Simulation summary

Crystal & Symmetry & Case & Functional & Remark & Extinction coefficient at 589 nm \\
\hline
tetragonal Cd₄ZnS₅ & I4̄m2 & ε_biax = -2.4% in the (001) plane, all other strains zero & r2SCAN & doubtful & 0.197 \\